DFT results

formula; symmetry; case; method; result
cadmium tin arsenide; P-4m2, No. 115; -; r²SCAN; "lattice constant a 4.280 Å; lattice constant c 6.190 Å"
In2SnGeTe4; P2/m; -; r²SCAN; "lattice constant a 7.562 Å; lattice constant b 4.397 Å; lattice constant c 7.598 Å"
Co3Ga2Ge2; Immm, No. 71; substitutional Rh on the Co site (RhCo) (8-fold site), x_Rh = 16.7%; GGA-PBEsol; "lattice constant a 3.935 Å; lattice constant b 4.063 Å; lattice constant c 11.67 Å; mean distance from the doped site to its 8 nearest neighbours 2.498 Å; change in volume per atom 3.936 %"
In5GaNAs5; P1, No. 1; -; r²SCAN; "lattice constant a 4.124 Å; lattice constant b 7.172 Å; lattice constant c 10.97 Å"
Cu2Sn; P4/nmm, No. 129; -; r²SCAN; "lattice constant a 3.904 Å; lattice constant c 6.178 Å"
MgMnF4; P21/c, No. 14; -; HSE; "lattice constant a 5.713 Å; lattice constant b 4.797 Å; lattice constant c 5.699 Å"
YNi3Zn2; Cmmm; La substituting for Y, 1 in 6; r²SCAN; "lattice constant a 5.065 Å; lattice constant b 8.508 Å; lattice constant c 4.030 Å; mean distance from the doped site to its 18 nearest neighbours 3.123 Å; change in volume per atom 0.980 %"
cubic BZO; -; substitutional Co on the Zr site (CoZr), 1-in-8 replacement; HSE; "lattice constant a 4.164 Å; mean distance from the doped site to its 6 nearest neighbours 2.010 Å; change in volume per atom -2.016 %"
Ga6P4AsSb; P3m1, No. 156; -; r²SCAN; "lattice constant a 3.958 Å; lattice constant c 19.44 Å"
Ga7AlP8; R3m, No. 160; substitutional Si on the Ga site (SiGa) (site 1 of 7), 1-in-21 replacement; r²SCAN; "lattice constant a 3.859 Å; lattice constant c 75.26 Å; mean distance from the doped site to its 4 nearest neighbours 2.274 Å; change in volume per atom -0.447 %"
Ni3Zn4; P63/m, No. 176; substitutional Au on the Zn site (AuZn) (next to 9 Ni and 3 Zn), 1-in-16 replacement; r²SCAN; "lattice constant a 6.842 Å; lattice constant c 4.186 Å; mean distance from the doped site to its 12 nearest neighbours 2.611 Å; change in volume per atom 1.524 %"
Sr2PdZnAl6; R-3, No. 148; substitutional Pb on the Al site (PbAl), 1-in-24 replacement; r²SCAN; "lattice constant a 6.640 Å; lattice constant c 17.44 Å; mean distance from the doped site to its 7 nearest neighbours 2.949 Å; change in volume per atom 1.650 %"